Simulation summary

Q: What does DFT-r2SCAN give for ReSSe (Pm, #6)?
A: The density of states within about 0.4 eV of the Fermi energy is 0.276 states/eV per atom.